KRb3Br2Cl2F4 in #38 | SG4 | harmonic mean of the directional hole effective masses 3.019 m_e